A15 V$_3$Pd (Pm$\bar{3}$n), Pt$_\text{V}$, 1 in every 24 substituted
functional: PBEsol
density of states N(E) averaged over approximately E$_F$ ± 0.4 eV: 1.242 states/eV per atom

tetragonal FeNi$_6$Ga (P4/mmm), neutral V$_\text{Ni}$ (next to 4 Ga and 8 Ni), simulation box of 32 atoms
functional: PBEsol+DMFT
maximum long-time d-shell magnetic moment in the paramagnetic phase: 2.513 μB
largest unscreened (instantaneous) d-shell local moment: 2.745 μB

Hf2AlC MAX phase (P63/mmc), (10-10) surface, 8.4 Å film
functional: PBEsol
density of states N(E) averaged over approximately E$_F$ ± 0.2 eV: 0.536 states/eV per atom

hexagonal VSe$_2$ (P6$_3$/mmc), freestanding sheet, number of layers: 1
functional: rVV10
density of states N(E) averaged over approximately E$_F$ ± 0.2 eV: 0.493 states/eV per atom
spin polarization near the Fermi level: -8.50 %
largest single-site spin moment (m$_{max}$): 0.766 μB

monoclinic Rh$_7$Al$_3$ (C2/m)
functional: PET-MAD-S 1.6 (machine-learned potential)
Hill shear modulus: 80.07 GPa
E$_{VRH}$: 213.2 GPa
Poisson's ratio (Hill): 0.331
longitudinal sound speed in the polycrystalline material: 5.686 km s⁻¹
polycrystalline transverse sound velocity: 2.857 km s⁻¹
θ$_D$ from the mean sound velocity: 400.0 K

TaRuAu (I4mm), (110) surface, 11.7 Å film
functional: r²SCAN
E$_{surf}$: 2.06 J/m2

Ca2W2N5 (C2/m), (001) surface, 11.4 Å film
functional: r²SCAN+SOC
calculated band gap: 0.00 eV

monoclinic SrPb$_2$C$_3$O$_9$ (C2)
functional: AM05
remark: doubtful: it includes the strain energy of another functional's geometry
formation energy per atom: -1.69 eV atom⁻¹

CdHg3STe3 (Amm2)
functional: PBEsol0
remark: doubtful
calculated widest gap in the density of states around E$_F$: 0.626 eV
calculated E$_{gap}$ (HOMO-LUMO): 0.626 eV

ScCoZn (P31m), neutral Sc vacancy, 27-atom cell
functional: PBEsol
avg. 1NN radial relaxation around the defect (+ outward, − inward): -0.350 angstrom
maximum host-atom displacement: 2.593 angstrom

monoclinic IrNiSe$_4$ (C2/m), neutral V$_\text{Ir}$, pure-element reservoirs, 36-atom supercell
functional: r²SCAN+rVV10
remark: doubtful: the cell, or its vacuum, may be too small for this result
E$_{form}$: 1.95 eV

orthorhombic InGa$_4$Te$_7$ (Pmn2$_1$)
functional: HSE06
calculated widest gap in the density of states around E$_F$: 1.367 eV

YPd4Zn8 (C2/m), neutral Pd vacancy (site 2 of 2), 26-atom cell, from the pure elements
functional: r²SCAN
E$_{form}$: 1.94 eV

IrCo, slab cut parallel to the (010) plane, ~8 Å slab cut parallel to {0001} of the hexagonal parent structure, with Ni occupying the outermost Co sites
functional: PBEsol
workfunction: 5.46 eV

monoclinic Ag$_5$Au$_2$ (C2/m)
functional: PBEsol
cell volume per atom: 16.7 Å3/atom

hexagonal TiCo$_6$Si$_6$ (P6/mmm)
functional: MACE-MPA-0 (machine-learned potential)
Hill shear modulus: 103.1 GPa
E$_{VRH}$: 263.2 GPa
single-crystal elastic constant C11: 317.8 GPa
single-crystal elastic constant C12: 117.6 GPa
single-crystal elastic constant C13: 116.0 GPa
single-crystal elastic constant C33: 447.3 GPa